r2SCAN predicts that barium fluosilicate in P2/m, no. 10 has an average Si-site bond length (8 nearest neighbors) of 1.998 Å.